Computed values

* Ir2NiCu (space group P-6m2): LDA (VWN) calculated band gap Eg 0.00 eV